1. non-crystalline InGaZnO4, Ga atom (bonded to 4 O; 3.75 Å from the defect) at an O vacancy (charge +2; the missing O was bonded to 2 In, 1 Ga and 1 Zn; nearest metals Zn at 2.5 Å, In at 2.5 Å, Ga at 2.7 Å, In at 2.8 Å and Zn at 3.1 Å): r2SCAN (remark: such values missed their lab check; a learned potential made the glass) gallium-71 quadrupolar coupling C_Q -19.2 MHz, EFG tensor asymmetry 0.38